Relaxed structures from a DFT study of interstitial B in MgZn3Se4 (P-43m)

They can include metastable forms and reference structures, such as a clean host or a free molecule. Learned potentials proposed many of the starting structures, and made any amorphous part.

A periodic cell (BMg12Se48Zn36, charge +2, atomic moments summing to 0.7 μB), relaxed in r2SCAN:
97
Lattice="5.7376 11.4751 5.7376 5.7376 5.7376 -11.4751 -5.7376 11.4751 -5.7376" pbc="T T T"
Se 1.71 21.364 -13.072
Se 4.231 12.939 -12.919
Se 1.466 15.748 -12.935
Mg 5.722 5.79 -11.401
Zn 2.875 14.357 -11.444
Mg 0.024 17.195 -11.439
Zn 3.074 19.909 -11.348
Se 3.998 10.168 -10.156
Se 1.393 13.014 -10.023
Se 4.295 15.737 -9.998
Se -1.501 15.764 -10.008
Se 1.486 18.671 -9.997
Se 4.289 21.499 -10.007
Se 7.208 24.432 -10.001
Zn 4.703 8.608 -8.594
B 6.783 8.606 -8.607
Zn 2.717 11.6 -8.57
Zn -0.019 14.409 -8.601
Zn 5.758 14.358 -8.58
Zn 2.904 17.199 -8.592
Zn 0.022 20.091 -8.581
Zn 5.732 20.06 -8.617
Zn 2.851 22.95 -8.61
Zn 5.731 25.802 -8.605
Se 1.432 10.021 -7.197
Se -1.448 12.949 -7.22
Se 4.282 12.919 -7.229
Se 1.504 15.736 -7.211
Se 7.22 15.752 -7.192
Se 4.272 18.685 -7.204
Se 10.024 18.704 -7.165
Se 1.485 21.485 -7.198
Se 7.141 21.51 -7.248
Se 4.245 24.43 -7.22
Se 3.998 7.037 -7.044
Zn -2.67 14.524 -5.864
Mg 5.721 11.412 -5.799
Mg 0.112 17.276 -5.765
Zn 8.459 20.04 -5.843
Mg -0.001 11.502 -5.718
Zn 2.901 14.343 -5.736
Zn 8.607 14.354 -5.738
Mg 5.717 17.201 -5.743
Zn 2.9 20.099 -5.732
Mg 5.704 22.967 -5.741
Zn 2.711 8.633 -5.625
Se -1.442 9.987 -4.28
Se 4.286 9.963 -4.303
Se 1.514 12.926 -4.282
Se 7.202 12.883 -4.343
Se 4.275 15.73 -4.267
Se -1.318 15.773 -4.287
Se 7.163 18.679 -4.266
Se 4.268 21.505 -4.253
Se 1.388 7.178 -4.218
Se 10 15.757 -4.243
Se 1.506 18.728 -4.236
Se -4.024 13.067 -4.149
Zn -2.647 17.363 -3.036
Zn 2.874 5.771 -2.859
Zn 2.895 11.444 -2.881
Zn 0.117 14.339 -2.863
Zn 5.714 14.263 -2.911
Zn 8.447 17.094 -2.895
Zn 2.892 17.221 -2.872
Zn 5.699 20.088 -2.86
Zn 2.853 22.959 -2.871
Zn -0.031 8.586 -2.817
Zn 0.038 20.128 -2.845
Zn -2.668 11.333 -2.701
Se 1.469 4.277 -1.464
Se 4.292 7.213 -1.462
Se 1.501 9.974 -1.483
Se 4.267 12.904 -1.474
Se 1.516 15.748 -1.456
Se 7.124 15.657 -1.467
Se 4.265 18.69 -1.453
Se -1.323 12.903 -1.44
Se -1.423 18.706 -1.444
Se 1.465 21.553 -1.4
Mg 0.018 5.766 -0.012
Zn 2.896 8.619 0.007
Mg 5.744 11.467 0.009
Zn 2.892 14.317 0.005
Zn 8.59 14.333 0.006
Mg 0.041 17.206 -0.003
Mg 5.709 17.187 -0.008
Zn 2.855 20.078 -0.003
Mg 0.108 11.418 0.056
Se 1.481 7.21 1.471
Se 4.286 10.009 1.493
Se 1.506 12.942 1.502
Se 7.198 12.943 1.48
Se 4.263 15.735 1.481
Zn 2.902 11.475 2.899
Zn 5.736 14.342 2.858
Zn 2.861 17.208 2.856

A periodic cell (BMg12Se48Zn36, charge +3), relaxed in r2SCAN:
97
Lattice="5.7376 11.4751 5.7376 5.7376 5.7376 -11.4751 -5.7376 11.4751 -5.7376" pbc="T T T"
Se 1.321 18.633 -15.8
Zn 0.156 14.384 -14.331
Zn 2.839 17.121 -14.348
Se 4.266 12.973 -12.934
Se 1.476 15.774 -12.874
Mg 5.733 11.528 -11.466
Zn -2.821 14.375 -11.488
Zn 2.862 20.059 -11.464
Zn 2.878 14.335 -11.435
Mg -0.001 17.235 -11.409
Mg 5.765 22.929 -11.436
Zn 2.837 8.685 -11.323
B 5.516 6.29 -10.931
Se 4.273 10.086 -9.965
Se 1.453 12.946 -10.005
Se -1.476 15.754 -9.98
Se 4.276 15.774 -10.002
Se 1.477 18.706 -9.974
Se 4.28 21.467 -10.009
Zn 5.668 14.312 -8.654
Zn 2.83 11.524 -8.568
Zn -0.017 14.328 -8.602
Zn 2.845 17.204 -8.595
Zn 0.027 20.12 -8.585
Zn 5.721 20.102 -8.551
Zn 2.941 22.92 -8.566
Zn 2.848 5.894 -8.539
Zn -0.035 8.657 -8.546
Zn 5.646 8.702 -8.515
Se 4.312 24.497 -7.278
Se 1.466 10.033 -7.181
Se 7.229 10.02 -7.203
Se -1.49 12.915 -7.206
Se 4.28 12.965 -7.183
Se 1.461 15.721 -7.219
Se 7.25 15.774 -7.2
Se 4.291 18.66 -7.217
Se 7.259 21.448 -7.195
Se 1.496 21.505 -7.178
Se 4.28 7.252 -7.131
Se 10.317 18.584 -6.777
Zn 8.289 13.937 -5.98
Zn -2.867 14.357 -5.83
Mg -0.043 17.148 -5.772
Zn 2.934 20.103 -5.766
Mg 5.743 22.966 -5.77
Zn 2.833 8.645 -5.683
Mg 5.694 11.435 -5.73
Mg -0.002 11.493 -5.713
Zn 2.847 14.35 -5.739
Mg 5.731 17.262 -5.686
Se 10.322 16.168 -4.39
Se 1.572 18.561 -4.386
Se 1.45 7.213 -4.26
Se -1.495 10.005 -4.295
Se 1.48 12.954 -4.259
Se -1.502 15.69 -4.273
Se 4.291 15.733 -4.289
Se 4.271 21.501 -4.267
Se 4.263 10.01 -4.23
Se 7.186 12.894 -4.215
Se 7.179 18.727 -4.228
Zn 0.331 19.966 -2.985
Zn 2.898 5.796 -2.879
Zn -0.011 8.619 -2.877
Zn 2.882 11.504 -2.862
Zn 0.015 14.33 -2.872
Zn 5.734 14.402 -2.858
Zn 2.849 22.94 -2.881
Zn 0.158 2.89 -2.827
Zn -2.829 5.741 -2.844
Zn 2.928 17.174 -2.847
Se 4.294 7.238 -1.457
Se 1.468 10.033 -1.469
Se -1.547 12.96 -1.549
Se 4.296 12.965 -1.473
Se 1.471 15.751 -1.471
Se 7.271 15.764 -1.514
Se -1.392 18.709 -1.518
Se 1.494 4.345 -1.443
Se 4.274 18.666 -1.448
Se 1.403 21.503 -1.449
Zn 2.838 8.588 -0.055
Mg -0.082 11.494 -0.09
Mg 5.773 11.532 -0.007
Zn 2.934 14.39 -0.035
Mg 5.752 17.173 0.023
Zn 2.855 20.067 -0.02
Se 1.404 13.017 1.379
Se 1.486 7.243 1.483
Se 4.341 9.988 1.512
Se 7.242 12.963 1.463
Se 1.492 18.676 1.468
Se 4.305 15.674 1.551
Zn 2.519 11.263 2.425
Zn 2.847 5.699 2.8
Mg 4.482 10.179 4.398

A periodic cell (BMg6Se24Zn18, charge +3), relaxed in r2SCAN:
49
Lattice="-5.7376 -5.7376 5.7376 -5.7376 5.7376 5.7376 -5.7376 0 -11.4751" pbc="T T T"
Se -6.96 1.649 -7.482
Mg -5.685 -0.146 -5.9
Zn -8.656 -2.805 -5.829
Zn -8.713 2.973 -5.777
Se -7.187 -1.505 -4.376
Se -9.979 1.438 -4.379
Se -10.212 -4.065 -4.211
Se -12.726 -1.663 -4.187
Zn -8.466 0.077 -3.082
B -11.462 -2.86 -3.013
Zn -11.486 2.833 -2.969
Zn -14.272 -0.074 -2.923
Zn -2.685 -0.206 -2.807
Zn -5.675 2.853 -2.734
Se -10.2 -1.663 -1.739
Se -9.943 4.183 -1.603
Se -4.242 -1.527 -1.544
Se -7.191 1.404 -1.517
Se -12.999 1.504 -1.544
Zn -8.461 -2.985 -0.087
Mg -5.675 -0.039 -0.066
Mg -11.499 0.117 -0.128
Zn -8.562 2.823 -0.05
Zn -11.479 -2.87 0.056
Se -7.187 -1.517 1.341
Se -10.02 -4.309 1.376
Se -12.905 -1.446 1.434
Se -9.956 1.407 1.37
Se -4.226 1.465 1.408
Se -7.151 4.21 1.376
Zn -2.927 -0.159 2.612
Zn -5.672 -2.933 2.7
Zn -11.394 2.847 2.737
Zn -8.555 -0.066 2.778
Zn -5.72 2.815 2.826
Zn -14.541 0.203 2.951
Se -7.168 -4.269 4.135
Se -4.26 -1.477 4.131
Se -12.866 1.434 4.141
Se -7.162 1.382 4.188
Se -9.893 -1.499 4.258
Zn -8.563 2.776 5.62
Mg -5.762 -5.702 5.663
Zn -8.516 -2.961 5.692
Mg -5.7 -0.073 5.658
Mg -11.42 -0.044 5.668
Se -9.91 1.383 7.114
Se -7.161 4.214 7.075
Se -10.009 -1.441 9.936

A periodic cell (BMg6Se24Zn18, charge +1), relaxed in r2SCAN:
49
Lattice="-5.7376 -5.7376 5.7376 -5.7376 5.7376 5.7376 -5.7376 0 -11.4751" pbc="T T T"
Se -7.254 1.324 -7.341
Zn -8.76 2.682 -5.994
Zn -8.642 -2.88 -5.776
Mg -5.825 -0.047 -5.759
Se -10.06 -4.287 -4.322
Se -7.258 -1.516 -4.283
Se -10.084 1.405 -4.316
Se -4.314 1.426 -4.303
Zn -11.548 -2.917 -2.9
Zn -5.762 -2.867 -2.89
Zn -8.681 -0.057 -2.931
Zn -2.902 -0.047 -2.879
Zn -11.554 2.823 -2.949
Zn -5.493 2.63 -2.6
Se -10.068 -1.519 -1.486
Se -4.311 -1.489 -1.489
Se -13.016 1.439 -1.508
Se -7.276 1.43 -1.51
Se -10.074 4.23 -1.507
Se -7.239 -4.167 -1.368
Mg -11.349 0.167 -0.154
Mg -5.805 -0.05 -0.029
Zn -8.598 2.909 -0.039
Zn -8.665 -2.796 0.078
B -13.372 -1.918 0.918
Se -4.328 1.404 1.421
Se -7.243 4.27 1.428
Se -7.237 -1.47 1.505
Se -9.968 1.522 1.456
Se -12.428 -0.907 2.084
Zn -2.951 -0.111 2.775
Zn -5.817 2.801 2.775
Zn -5.779 -2.921 2.871
Zn -8.622 -0.008 2.874
Zn -14.612 0.275 3.137
Se -4.378 4.21 4.146
Se -4.319 -1.516 4.245
Se -7.241 1.449 4.246
Se -7.238 -4.325 4.252
Se -9.927 -1.492 4.371
Mg -5.805 -0.059 5.695
Mg -11.496 -0.005 5.749
Zn -8.659 2.824 5.694
Mg -5.773 5.66 5.693
Zn -8.567 -2.962 5.797
Se -7.258 4.21 7.14
Se -7.236 -1.501 7.213
Se -10.042 1.461 7.192
Zn -8.677 -0.049 8.561

A periodic cell (BMg12Se48Zn36, charge -1), relaxed in r2SCAN:
97
Lattice="5.7376 11.4751 5.7376 5.7376 5.7376 -11.4751 -5.7376 11.4751 -5.7376" pbc="T T T"
B 1.395 18.577 -14.941
Zn 0.045 14.331 -14.309
Zn 2.576 17.273 -13.948
Se 4.329 18.715 -12.85
Se 1.435 15.522 -12.698
Mg 0.008 11.471 -11.48
Mg 0.006 17.26 -11.533
Zn 2.893 20.146 -11.474
Zn 2.882 8.642 -11.434
Mg 5.73 11.444 -11.41
Zn 2.982 14.201 -11.405
Se 1.543 12.851 -10.005
Se 4.305 15.723 -9.988
Se -1.46 15.818 -10.036
Se 1.482 18.703 -10.036
Se 4.284 21.527 -9.977
Se 4.271 9.985 -9.935
Zn 0.123 14.4 -8.789
Zn 2.885 5.775 -8.583
Zn 5.8 8.489 -8.631
Zn 0.01 8.611 -8.585
Zn 8.585 11.463 -8.602
Zn 5.757 14.337 -8.568
Zn 2.873 17.224 -8.643
Zn 5.75 20.103 -8.607
Zn 2.868 22.98 -8.58
Zn 2.859 11.414 -8.53
Se -1.306 13.003 -7.442
Se 7.205 10.056 -7.169
Se 4.274 12.939 -7.181
Se 7.232 15.747 -7.181
Se 1.491 15.754 -7.249
Se 4.284 18.678 -7.234
Se 9.965 18.716 -7.231
Se 1.456 21.489 -7.219
Se 7.221 21.485 -7.204
Se 4.267 24.434 -7.186
Se 4.183 7.249 -7.141
Se 1.372 10.05 -7.134
Zn -2.722 14.567 -6.129
Mg -0.016 17.179 -5.784
Zn 2.877 20.076 -5.776
Zn 2.889 2.916 -5.722
Zn 2.8 8.638 -5.727
Zn -2.837 8.685 -5.69
Mg -0.194 11.509 -5.684
Mg 5.759 11.501 -5.703
Zn 2.848 14.337 -5.746
Zn 8.659 14.365 -5.714
Mg 5.736 17.217 -5.737
Se -3.657 12.557 -5.27
Se 1.409 7.259 -4.281
Se 4.257 10.023 -4.276
Se 1.432 12.939 -4.298
Se -1.498 15.733 -4.315
Se 4.255 15.749 -4.277
Se 1.476 18.636 -4.348
Se 7.203 18.688 -4.265
Se 4.277 21.456 -4.3
Se 7.225 12.987 -4.25
Se 10.073 15.783 -4.242
Se -1.572 10.056 -4.115
Zn 0.008 20.018 -2.958
Zn 2.869 5.842 -2.945
Zn -0.059 8.638 -2.882
Zn 5.732 8.614 -2.903
Zn 2.843 11.481 -2.89
Zn -0.027 14.324 -2.88
Zn 5.734 14.379 -2.86
Zn 2.865 17.23 -2.873
Zn 2.888 22.953 -2.906
Se 1.42 4.414 -1.592
Se 1.482 21.384 -1.593
Se -1.418 7.148 -1.469
Se 4.276 7.225 -1.486
Se 1.466 10.005 -1.479
Se 4.252 12.957 -1.492
Se 1.451 15.755 -1.494
Se 7.205 15.762 -1.467
Se -1.461 18.685 -1.492
Se 4.25 18.699 -1.461
Zn 2.861 8.611 -0.021
Mg 0.03 11.462 0.021
Mg 5.725 11.492 -0.016
Zn 2.852 14.356 -0.026
Mg 0.008 17.233 -0.005
Mg 5.724 17.23 -0.012
Se 4.262 10.011 1.445
Se 4.255 15.745 1.442
Se 1.474 7.218 1.473
Se 1.474 12.957 1.467
Se 7.202 12.96 1.451
Se 1.486 18.69 1.463
Zn 5.728 14.349 2.85
Zn 2.857 11.479 2.852
Zn 2.874 17.212 2.861
Mg 5.695 11.4 5.548

A periodic cell (BMg12Se48Zn36, charge -1), relaxed in r2SCAN:
97
Lattice="5.7376 11.4751 5.7376 5.7376 5.7376 -11.4751 -5.7376 11.4751 -5.7376" pbc="T T T"
Se 1.308 15.529 -13.017
Se 4.253 24.41 -12.951
B 4.352 19.503 -12.796
Se 3.644 17.704 -12.579
Zn 2.911 8.621 -11.451
Mg 0.019 11.481 -11.465
Zn 2.855 14.337 -11.492
Mg 0.203 17.265 -11.49
Mg 5.776 17.062 -11.404
Zn 3.17 20.428 -11.436
Se 4.329 9.992 -9.997
Se 1.49 12.926 -9.986
Se 7.196 12.97 -10.015
Se -1.375 15.828 -10.006
Se 7.148 18.727 -10.033
Se 1.563 18.836 -10.01
Se 4.254 15.657 -9.914
Se 4.315 21.733 -9.733
Zn 5.613 25.672 -8.682
Zn 2.908 5.739 -8.589
Zn 0.057 8.635 -8.618
Zn 5.805 8.583 -8.574
Zn -2.849 11.497 -8.6
Zn 2.919 11.468 -8.607
Zn 0.042 14.37 -8.606
Zn 2.86 17.271 -8.644
Zn 8.559 17.25 -8.621
Zn 0.031 20.073 -8.602
Zn 5.729 20.127 -8.553
Zn 5.722 14.289 -8.549
Zn 2.762 23.055 -8.44
Se 4.33 7.179 -7.19
Se 1.526 10.001 -7.205
Se 7.181 10.074 -7.207
Se 4.261 12.924 -7.156
Se -1.439 12.958 -7.216
Se 1.492 15.778 -7.21
Se 7.195 15.756 -7.213
Se 4.276 18.702 -7.18
Se 7.252 21.497 -7.177
Se 1.411 21.502 -7.127
Se 4.219 24.448 -7.097
Mg 0.058 11.503 -5.758
Zn 8.585 14.338 -5.755
Zn 2.897 2.969 -5.666
Mg 0.004 5.744 -5.733
Zn 2.921 8.591 -5.73
Mg 5.734 11.473 -5.698
Zn -2.83 14.347 -5.72
Zn 2.847 14.346 -5.733
Mg 0.01 17.23 -5.747
Mg 5.756 17.236 -5.737
Zn 2.876 20.116 -5.724
Se -1.399 9.876 -4.443
Se 1.5 7.19 -4.274
Se -4.232 12.895 -4.278
Se 1.438 13.003 -4.251
Se 9.989 15.731 -4.301
Se -1.462 15.792 -4.305
Se 4.282 15.76 -4.302
Se 1.469 18.708 -4.277
Se 7.247 18.683 -4.265
Se 4.29 21.495 -4.257
Se 4.271 10.007 -4.245
Se 7.184 12.977 -4.245
Zn -2.986 11.089 -3.118
Zn 2.917 5.754 -2.853
Zn 0.015 8.589 -2.885
Zn 2.856 11.524 -2.914
Zn 5.728 14.391 -2.86
Zn 2.913 17.252 -2.912
Zn -0.026 20.08 -2.878
Zn 0.009 2.897 -2.848
Zn -0.083 14.353 -2.731
Se 1.495 4.273 -1.465
Se -1.459 7.208 -1.484
Se 4.281 7.232 -1.453
Se 1.494 10.007 -1.508
Se 4.265 12.965 -1.474
Se 1.555 15.833 -1.505
Se 7.222 15.767 -1.459
Se 4.336 18.676 -1.531
Se 1.462 21.482 -1.499
Zn 2.856 19.999 -0.105
Mg 0.017 5.747 -0.01
Zn 2.861 8.616 -0.012
Zn 2.853 14.383 -0.04
Mg -0.023 17.15 -0.03
Mg 5.708 11.528 0.051
Se 1.461 18.651 1.411
Se 4.233 10.031 1.479
Se 7.223 12.984 1.491
Se 4.273 15.743 1.466
Zn 2.849 5.737 2.835
Zn 2.868 17.222 2.843
Se 4.263 12.946 4.258
Mg 5.736 11.473 5.721

A periodic cell (BMg6Se24Zn18, charge -1), relaxed in r2SCAN:
49
Lattice="-5.7376 -5.7376 5.7376 -5.7376 5.7376 5.7376 -5.7376 0 -11.4751" pbc="T T T"
Se -7.315 1.464 -7.25
Se -9.969 -1.448 -7.13
Zn -8.757 2.825 -5.756
Mg -5.918 -0.034 -5.733
Mg -11.426 0.109 -5.705
Zn -8.611 -2.868 -5.642
Se -10.098 -4.304 -4.332
Se -4.405 1.345 -4.259
Se -9.981 1.466 -4.213
Se -7.244 -1.504 -4.133
Zn -11.626 -2.909 -2.992
Zn -11.485 2.839 -2.959
Zn -2.922 -0.043 -2.901
Zn -7.913 -0.775 -1.796
Se -7.222 1.683 -1.579
Se -10.239 -1.618 -1.539
Se -4.289 -1.51 -1.503
Se -13 1.525 -1.492
Se -10.126 4.304 -1.486
Mg -5.745 0.176 -0.196
Zn -8.769 -3.133 -0.054
Mg -11.509 -0.008 -0.122
Mg -0.077 -0.014 -0.071
Zn -8.637 2.942 -0.081
B -7.509 -1.601 0.121
Se -13.017 -1.449 1.314
Se -9.972 1.432 1.353
Se -4.233 1.565 1.361
Se -7.232 4.292 1.427
Se -1.518 -1.429 1.467
Se -6.732 -1.013 1.843
Zn -11.515 -2.766 2.713
Zn -14.435 -0.102 2.761
Zn -2.954 0.026 2.823
Zn -11.465 2.749 2.795
Zn -5.732 2.895 2.785
Zn -8.637 0.166 2.939
Zn -5.639 -2.918 2.983
Se -12.983 1.295 4.103
Se -7.263 -4.254 4.204
Se -10.006 -1.422 4.151
Se -7.186 1.58 4.297
Zn -8.605 -2.771 5.656
Mg -11.505 -0.008 5.664
Zn -8.624 2.928 5.756
Se -7.249 -1.388 7.121
Se -10.05 1.481 7.161
Zn -8.626 0.032 8.584
Se -10.047 -1.435 9.941

A periodic cell (BMg12Se48Zn36, atomic moments summing to 0.7 μB), relaxed in r2SCAN:
97
Lattice="5.7376 11.4751 5.7376 5.7376 5.7376 -11.4751 -5.7376 11.4751 -5.7376" pbc="T T T"
Se 1.45 18.653 -15.75
Zn 2.854 17.199 -14.328
Se 4.262 12.94 -12.945
Se 1.472 15.716 -12.935
Se 4.276 18.654 -12.927
Zn 2.885 8.627 -11.469
Mg 0.012 17.198 -11.482
Zn 2.859 20.061 -11.482
Zn 2.9 14.355 -11.436
Mg 5.723 17.161 -11.445
Se 4.275 10.011 -9.994
Se 1.462 12.935 -10.013
Se -1.458 15.736 -10.014
Se 1.483 18.654 -10.003
Se 4.265 21.47 -10.017
Se 7.197 24.417 -10.003
Se 4.339 15.664 -9.928
Zn 5.737 8.587 -8.603
Zn 2.812 11.43 -8.614
Zn -0.001 14.329 -8.608
Zn 2.893 17.16 -8.622
Zn 0.014 20.055 -8.613
Zn 5.741 20.096 -8.607
Zn 2.894 22.904 -8.565
Zn 5.713 25.837 -8.627
Zn -0.03 8.671 -8.529
Zn 5.79 14.131 -8.492
Se 4.269 7.182 -7.211
Se 7.211 9.995 -7.215
Se 4.175 12.832 -7.175
Se -1.473 12.926 -7.21
B 7.123 14.932 -7.153
Se 1.47 15.73 -7.21
Se 4.197 18.742 -7.233
Se 1.444 21.479 -7.2
Se 7.212 21.472 -7.209
Se 4.28 24.411 -7.209
Se 1.444 10.018 -7.146
Se 7.465 16.767 -6.995
Mg 0.009 5.75 -5.76
Zn 8.486 14.11 -5.771
Zn 2.853 14.314 -5.752
Zn 2.883 25.812 -5.756
Zn 2.87 8.585 -5.741
Mg 5.719 11.433 -5.735
Mg -0.022 11.487 -5.7
Zn -2.872 14.313 -5.738
Mg 0 17.186 -5.735
Mg 11.423 17.178 -5.731
Zn 2.82 20.112 -5.732
Mg 5.735 22.944 -5.736
Mg 5.537 17.503 -5.517
Se 1.47 7.197 -4.271
Se -1.488 9.993 -4.263
Se 4.267 9.964 -4.26
Se 1.477 12.93 -4.251
Se -1.455 15.695 -4.278
Se 4.271 15.716 -4.277
Se 9.936 15.659 -4.328
Se 1.456 18.683 -4.278
Se 4.255 21.483 -4.268
Se 7.158 12.824 -4.174
Se 7.221 18.79 -4.155
Zn 0.117 2.973 -2.917
Zn 2.913 5.763 -2.881
Zn -0.007 8.591 -2.875
Zn 2.873 11.445 -2.872
Zn -0.001 14.312 -2.863
Zn 5.75 14.325 -2.854
Zn -2.851 17.174 -2.896
Zn 2.864 17.209 -2.894
Zn 8.624 17.174 -2.895
Zn 0.007 20.084 -2.857
Zn 2.856 22.948 -2.875
Se 1.538 4.306 -1.472
Se 4.292 7.21 -1.454
Se 1.46 9.996 -1.473
Se 4.26 12.939 -1.474
Se 7.21 15.737 -1.478
Se 1.462 15.762 -1.509
Se -1.428 18.624 -1.507
Se 4.247 18.676 -1.478
Se 1.462 21.485 -1.465
Zn 2.899 14.418 -0.073
Mg -0.006 5.714 -0.03
Zn 2.852 8.597 -0.015
Mg 5.734 11.48 -0.011
Mg 0.017 17.196 0.004
Zn 2.852 20.07 0
Se 1.497 7.137 1.412
Se 7.215 12.946 1.442
Se 1.458 13.046 1.353
Se 4.283 15.773 1.449
Se 4.261 10.018 1.467
Zn 3.124 11.837 2.611
Zn 2.869 17.213 2.859
Se 4.421 13.095 4.249

A periodic cell (BMg6Se24Zn18, atomic moments summing to 0.5 μB), relaxed in r2SCAN with forces of up to 0.13 eV/Å left:
49
Lattice="-5.7376 -5.7376 5.7376 -5.7376 5.7376 5.7376 -5.7376 0 -11.4751" pbc="T T T"
Se -7.182 -1.454 -9.994
Se -7.198 1.457 -7.286
Se -9.853 -1.491 -7.111
Mg -5.73 -0.006 -5.802
Zn -8.607 2.832 -5.83
Zn -8.493 -2.935 -5.695
Se -10.003 -4.325 -4.35
Se -7.141 -1.482 -4.285
Se -9.988 1.466 -4.326
Zn -11.514 -2.911 -3.014
Zn -2.878 -0.032 -2.974
Zn -8.602 -0.039 -2.935
Zn -11.456 2.827 -2.907
Se -10.085 -1.503 -1.652
Se -7.212 1.478 -1.564
Se -4.243 -1.484 -1.531
Se -12.922 1.427 -1.521
Se -10.009 4.234 -1.517
Zn -8.626 -2.935 -0.275
Mg -11.444 -0.059 -0.081
Mg -5.733 0.008 -0.127
Zn -8.583 2.851 -0.07
B -7.33 -1.646 0.527
Se -9.974 -4.279 1.363
Se -12.936 -1.524 1.353
Se -9.987 1.438 1.394
Se -4.241 1.475 1.381
Se -7.197 4.236 1.412
Se -6.724 -0.99 2.202
Zn -11.472 -2.91 2.745
Zn -14.362 -0.112 2.747
Zn -2.879 0.001 2.827
Zn -11.453 2.825 2.836
Zn -5.725 2.836 2.8
Zn -5.532 -3.021 3.09
Zn -8.762 0.187 3.07
Se -12.938 1.328 4.089
Se -7.226 -4.318 4.228
Se -10.058 -1.495 4.219
Se -7.208 1.595 4.351
Zn -8.607 -2.859 5.667
Mg -11.509 -0.006 5.693
Mg -5.712 0.007 5.685
Mg -5.738 5.685 5.675
Zn -8.618 2.962 5.782
Se -7.213 -1.464 7.097
Se -10.015 1.467 7.17
Zn -8.588 -0.031 8.542
Se -9.998 -1.491 9.927

A periodic cell (BMg6Se24Zn18, charge +2, atomic moments summing to 0.7 μB), relaxed in r2SCAN:
49
Lattice="-5.7376 -5.7376 5.7376 -5.7376 5.7376 5.7376 -5.7376 0 -11.4751" pbc="T T T"
Se -7.195 1.428 -7.216
Mg -5.714 -0.066 -5.807
Zn -8.415 3.012 -5.847
Mg -11.541 0.08 -5.651
Zn -8.796 -2.817 -5.647
Se -7.195 -1.505 -4.342
Se -10.081 -4.302 -4.21
Se -12.964 -1.447 -4.231
Se -9.787 1.578 -4.148
Zn -2.878 0.008 -2.873
Zn -12.526 2.864 -2.866
B -10.444 2.868 -2.876
Zn -11.504 -2.848 -2.847
Zn -8.381 -0.121 -2.738
Se -9.765 4.144 -1.603
Se -7.181 -4.255 -1.48
Se -9.975 -1.467 -1.505
Se -4.326 -1.457 -1.542
Se -7.074 1.454 -1.468
Se -13.238 1.318 -1.298
Mg -11.378 0.041 -0.053
Zn -8.601 -2.872 -0.007
Mg -5.688 -0.041 0.046
Mg -0.023 0.005 -0.009
Zn -8.393 2.711 0.123
Se -1.78 -1.31 1.335
Se -9.992 -4.33 1.382
Se -12.804 -1.447 1.424
Se -7.224 -1.469 1.46
Se -9.973 1.471 1.465
Se -4.322 1.553 1.463
Se -7.193 4.301 1.479
Zn -14.139 0.118 2.696
Zn -11.363 -2.894 2.828
Zn -11.474 2.856 2.828
Zn -5.795 -2.842 2.891
Zn -8.595 -0.019 2.881
Zn -3.044 0.117 2.917
Zn -5.8 2.859 2.885
Se -7.222 -4.274 4.274
Se -9.987 -1.476 4.258
Se -4.357 -1.397 4.334
Se -7.241 1.478 4.3
Se -4.33 4.207 4.318
Zn -8.773 2.826 5.632
Zn -8.588 -2.855 5.728
Mg -11.464 -0.015 5.712
Se -10.071 1.482 7.224
Zn -8.776 -0.096 8.567

A periodic cell (BMg6Se24Zn18, charge +3), relaxed in HSE06:
49
Lattice="-5.7376 -5.7376 5.7376 -5.7376 5.7376 5.7376 -5.7376 0 -11.4751" pbc="T T T"
Se -7.181 1.465 -7.236
Se -9.997 4.261 -7.185
Zn -8.591 2.828 -5.793
Mg -5.812 0.086 -5.663
Zn -8.72 -2.662 -5.619
Se -12.85 -1.489 -4.35
Se -10.035 -4.242 -4.307
Se -10.003 1.477 -4.313
Se -7.298 -1.316 -4.192
Zn -11.511 2.94 -3.195
Zn -2.861 0.035 -2.877
Zn -5.671 2.827 -2.85
Zn -11.472 -2.862 -2.848
Zn -5.865 -2.655 -2.78
Zn -8.691 0.107 -2.783
Se -7.174 -4.226 -1.454
Se -10.005 -1.474 -1.47
Se -4.233 -1.449 -1.496
Se -7.153 1.456 -1.463
Se -10.177 4.029 -1.284
Se -12.67 1.732 -1.233
B -11.094 2.544 -0.365
Zn -8.634 -2.863 -0.003
Mg -5.662 0.012 -0.003
Zn -8.249 2.925 0.047
Mg -11.515 -0.239 0.053
Se -10.216 1.732 1.205
Se -7.125 -1.516 1.386
Se -1.52 -1.387 1.36
Se -9.985 -4.265 1.45
Se -4.237 1.482 1.452
Se -7.095 4.376 1.511
Se -13.007 -1.563 1.552
Zn -14.037 0.335 2.557
Zn -5.684 2.857 2.836
Zn -5.706 -2.901 2.863
Zn -2.869 0.027 2.855
Zn -8.269 -0.354 3.109
Se -7.196 -4.25 4.228
Se -4.267 -1.445 4.221
Se -7.208 1.488 4.194
Se -10.007 -1.473 4.286
Mg -5.74 -5.698 5.663
Zn -8.572 -2.91 5.72
Mg -5.719 0.047 5.666
Mg -11.406 0.072 5.718
Zn -8.595 2.861 5.672
Se -9.926 1.493 7.209
Zn -8.846 -0.348 8.274
